Simulation summary

Sc8C4N (R-3m), Si substituting for C (site 2 of 2), 6.25% Si / HSE (remark: doubtful: the average over energy may be far from the value at the Fermi level itself, and can even change the other way) / density of states within about 0.4 eV of the Fermi level 0.371 states/eV per atom
hexagonal Cu3Sn (#194), W_Sn, 25% W doping / rMS-RPBEl / density of states within about 0.4 eV of the Fermi level 0.435 states/eV per atom
YAu6Al (C2/m), neutral Y vacancy, 32-atom cell / HSE / density of states within about 0.4 eV of the Fermi level 0.265 states/eV per atom
triclinic Ba2Mg3Si4 (#2), Al_Si (site 2 of 4), substitution level 1/16 / GGA-PBEsol / density of states within about 0.4 eV of the Fermi level 0.290 states/eV per atom
Ta3MoS7Se (R3m), neutral Mo interstitial, 36-atom cell / rev-vdW-DF2 (remark: doubtful: the cells may differ in a second way, such as a distortion that only some of them made, so their differences needn't come from the stated change) / density of states within about 0.4 eV of the Fermi level 0.584 states/eV per atom
triclinic Zr4CN3 (#2) / HISS / density of states within about 0.4 eV of the Fermi level 0.233 states/eV per atom
monoclinic FeCo6Ni2 (#12) / r²SCAN / density of states within about 0.4 eV of the Fermi level 0.837 states/eV per atom / spin polarisation near the Fermi level -67.86 % / largest spin moment on one atom 2.924 μB
tetragonal AuCu2In (#119) / r²SCAN+SOC / density of states within about 0.4 eV of the Fermi level 0.282 states/eV per atom